Calculated properties

compound  space group  system  functional  remark  result
Ga₄N₂PAs  No. 8  (010) face, 7.1 Å thick layer  DFT-LDA  doubtful: it includes the strain energy of another functional's geometry  surface energy 0.41 J/m²
Y2Cu2Ga  Cmmm  (100) surface, 8.1 Å film  SG4  -  WF 3.39 eV
VRhNi₂  No. 123  -  r2SCAN+rVV10  -  atomic volume 11.7 Å3/atom
Pt₅Ni₃Si₈  No. 6  neutral Si vacancy (site 6 of 8), 32 atoms/cell  optB88-vdW  -  DOS within ~0.4 eV of EF 0.269 states/eV per atom
Ru₇Rh₂Ni  No. 156  -  TM  -  DOS within ~0.4 eV of EF 1.046 states/eV per atom
SrCF  No. 12  (010) face, 10.2 Å thick layer  PBEsol+D3(BJ)  -  ionization energy 4.52 eV
MnAgIn₂Se₂S₂  No. 42  -  MACE-MPA-0 (machine-learned potential)  -  Voigt–Reuss–Hill shear modulus 8.52 GPa; E_VRH 23.88 GPa; maximum zone-centre vibrational frequency of the computational cell 283.9 1/cm; energy of mixing ΔE_mix (reference states: MnAgIn₂Se₄ and MnAgIn₂S₄, both in space group I4̄2m) 6.862 meV/atom; ν (Hill average) 0.402; aggregate compressional wave velocity VP 3.305 km s⁻¹
Ga2Se5  C2/m  -  HSE06+D3(BJ)  -  computed bandgap 1.78 eV
Ga₅Al₃As₆Sb₂  No. 6  neutral Al on the Sb site (next to 1 Al and 3 Ga), 32 atoms/cell  r2SCAN meta-GGA  -  average nearest-neighbor outward relaxation at the defect site -0.070 Å; largest displacement of a host atom 0.112 Å
BeSiSb₂  No. 122  (110) face, 6.1 Å thick layer  DFT-LDA  doubtful: it includes the strain energy of another functional's geometry  surface energy 0.99 J/m²
Ga₆P₄AsSb  No. 6  -  r2SCAN+D4  -  computed largest energy gap near the Fermi level 0.783 eV; computed ε(lowest unoccupied) − ε(highest occupied) 0.783 eV
TiRhPtPd  P-1  -  HISS+SOC  -  atomic volume 14.3 Å3/atom
Cr₂NbMoN₄  No. 156  -  DFT (PBEsol)  -  lowest zone-center optical phonon frequency (negative if imaginary) 146.3 1/cm
IrCu2Al4  Cmmm  Ag substituting for Cu, 12.5% Ag  r2SCAN meta-GGA  -  DOS within ~0.4 eV of EF 0.206 states/eV per atom
Ti2MnPt2PdAl2  P-4m2  neutral Pt vacancy (next to 4 Al, 4 Pd and 4 Ti), 32-atom cell, from the pure elements  GAM  doubtful: it includes the strain energy of another functional's geometry  defect formation enthalpy ΔHf 3.16 eV
Al₂S₃  -  Zn substituting for Al (6-fold site) in a sheet, 1 out of 8  DFT (PBEsol)  -  total spin moment per cell 1 μ_B; largest local spin magnetic moment μ_spin 0.192 μ_B